First-principles data

When PbCuTe2 in #129 is calculated with DFT-HSE06, the mean density of states in a window of roughly ±0.4 eV centred on EF is 0.159 states/eV per atom.